Computed values

- ordered Si<sub>0.5</sub>Ge<sub>0.5</sub> (space group Imm2, No. 44): SCAN computed smallest direct gap 0.592 eV
- 1T-SnSe<sub>2</sub> (space group P-3m1, No. 164), ultrathin sheet, 3-layer: HSE06@PBE computed smallest direct gap 1.518 eV [observed: bulk SnSe2 (CdI2 type, P-3m1): smallest direct gap 1.62 eV (single crystal, 300 K, forbidden direct transitions, optical absorption edge)]
- Mg2SSe (space group P3m1), (11-20) surface, 10.4 Å film: HSE06@PBE computed smallest direct gap 3.928 eV
- Cs<sub>2</sub>PdF<sub>6</sub>(110) slab (space group Fm-3m, No. 225), 12.6-Å-thick slab: r2SCAN computed smallest direct gap 2.558 eV